r2SCAN gives monoclinic lanthanum gallium aluminum oxide (La2GaAlO6) in #12 a highest polar longitudinal optical phonon frequency of 705 cm^-1.